Calculated properties

crystal & symmetry & case & functional & remark & CBM effective mass [m₀] \\
\hline
Ba2CeSnO6 & P4/mmm & - & DFT-PBEsol & doubtful & 8.36 \\
NaLiNb$_{2}$O$_{6}$ & No. 146 & - & DFT-PBE & doubtful & 2.46 \\
caesium niobate & No. 38 & - & rSCAN & - & 1.43 \\
Cs$_{2}$TaNbO$_{6}$ & No. 25 & (001) biaxial strain, ε$_{∥}$ = -3.6%, ε$_{⊥}$ = 0 & DFT-r2SCAN & doubtful & 0.56 \\
Sr$_{2}$HfTiO$_{6}$ & No. 12 & - & DFT (LDA) & - & 0.67 \\
mercuric sulfate & No. 216 & pressurized to 8 GPa & DFT-PBE & - & 0.47 \\
trigonal selenium & No. 152 & - & WC & - & 0.24 \\
lead zirconium oxide & No. 99 & - & DFT-PBEsol & - & 0.33 \\
Ag$_{3}$AsSe$_{3}$ & No. 161 & -3% (0001) biaxial strain & DFT-PBE & - & 0.35 \\
ordered Hg$_{0.5}$Zn$_{0.5}$S & No. 8 & +1.5% [010] uniaxial strain & DFT-r2SCAN & - & 0.11 \\
ordered Mo$_{0.75}$W$_{0.25}$Te$_{2}$ & No. 44 & (010) biaxial strain, ε$_{∥}$ = +2%, ε$_{⊥}$ = 0 & r2SCAN+rVV10 & - & 0.71 \\
tin(II) selenide & - & two-dimensional (2D) nanosheet & DFT-r2SCAN & doubtful: it relaxed to a cell whose proportions differ from the given one's by over 8% & 0.20 \\
Mg2SnGeO6 & R3 & -2% biaxial strain in the (11-20) plane & DFT-PBE & - & 0.32 \\
PbBrI & - & two-dimensional (2D) nanosheet & DFT-r2SCAN & - & 0.32 \\
Cd$_{3}$ZnTe$_{2}$Se$_{2}$ & No. 35 & [010] axis strained by +1.5%, remaining dimensions unchanged & DFT (LDA) & - & 0.05 \\
HfSnSSe$_{3}$ & No. 156 & - & PBE+D3(BJ) & - & 0.39 \\
LiAgH$_{2}$ & No. 31 & - & DFT-PBE & - & 0.59 \\
Cs$_{2}$YAgF$_{6}$ & No. 225 & +4.5% (110) biaxial strain & DFT-PBE & - & 0.59 \\
MgZn$_{3}$S$_{2}$Se$_{2}$ & No. 156 & +3% [1$\bar{1}$00] uniaxial strain & rSCAN & - & 0.18 \\
wurtzite MgO & P63mc & - & DFT-PBEsol & - & 0.34 \\
Cs$_{2}$HgTe$_{2}$ & No. 55 & - & DFT-PBEsol & - & 0.35 \\
MgCdSiGeO$_{6}$ & No. 146 & +0.75% (0001) biaxial strain & DFT-PBE & - & 0.29 \\
CaCo2O4 & Pnma & +1% uniaxial strain along [100], other dimensions held & DFT-r2SCAN & - & 1.91 \\
CaPbTi$_{2}$O$_{6}$ & No. 123 & - & DFT-PBE & doubtful & 0.63 \\
Cd6 S1 Se1 Te4 & #143 & +2.4% axial strain along [11̄00] at fixed cross-section & DFT-PBE & - & 0.06 \\
Sr$_{3}$Hf$_{2}$ZrO$_{9}$ & No. 123 & +3% (001) biaxial strain & DFT-r2SCAN & - & 0.56 \\
Sr$_{3}$ZrSn$_{2}$O$_{9}$ & No. 65 & - & SCAN & - & 0.33 \\
GaAl$_{2}$PAs$_{2}$ & No. 156 & +0.75% [0001] uniaxial strain & PBEsol+D3 & - & 0.33 \\
ScYAl$_{2}$O$_{6}$ & No. 164 & - & DFT-PBE & - & 0.42 \\
Hf3GeO8 & Cmmm & at 9 GPa & DFT-PBEsol & - & 0.72 \\
tetragonal LaVO4 & I41/amd & +1% biaxial strain in the (100) plane & DFT (LDA) & - & 1.06 \\
Sc2In3AlN6 & Pm & -2% uniaxial strain along [100] & DFT-PBEsol & - & 0.49 \\